Computed values

With LDA, we obtain for TmTi31C32 (space group No. 12) (compare: mixture) (remark: 4f levels left out) a LDA-calculated energy gap of 0.00 eV.
Calculations on Co2GeSi (space group No. 4) (compare: mixture) with LDA yield a LDA-calculated energy gap of 0.00 eV.